Within hybrid DFT (HSE06), the (In_Ge–N_Ge) defect complex in Ge is found to have an acceptor level (0/-) above E_v of 0.64 eV and an acceptor level (0/-) below E_c of 0.11 eV.